Computed values

| compound | system | functional | remark | molybdenum-oxygen distance in the activated complex (bond being broken) [Å] | magnitude of the imaginary vibrational wavenumber at the saddle point, slab kept rigid [cm^-1] | net Bader charge of the adsorbate at the transition state [e] | ZPE(TS) − ZPE(reactant state) [eV] |
|---|---|---|---|---|---|---|---|
| reaction MoO2(acac)2* → MoO2(acac)* + acac* on Mo(110) precovered with 14.3 Zn per nm² | 1.75 nm² cell, acac: acetylacetonate | rev-vdW-DF2 | DFT didn't follow the whole path | 3.06 | 54 | -1.24 | -0.06 |